Mg3Rh2Zn4 intermetallic (C2/m, no. 12), (100) slab, film 4.2 angstroms in thickness; HSE; calculated band gap 0.0 eV
Mg5Pt6In intermetallic (Immm, no. 71); GGA-PBEsol; calculated band gap 0.0 eV